DFT results

* C15 ZrV$_{2}$ (Fd-3m, no. 227): r²SCAN density of states within about 0.2 eV of the Fermi level 2.070 states/eV per atom
* Pt2Si (P-62m), +3% uniaxial strain along [1-100]: LDA (VWN) density of states within about 0.2 eV of the Fermi level 0.195 states/eV per atom
* tetragonal TiNbRu$_{4}$Al$_{2}$ (P4/mmm, no. 123): AM05 density of states within about 0.2 eV of the Fermi level 0.551 states/eV per atom
* PtCu2 (P-3m1): r²SCAN density of states within about 0.2 eV of the Fermi level 0.326 states/eV per atom, mean Fermi velocity 8.923 10⁵ m/s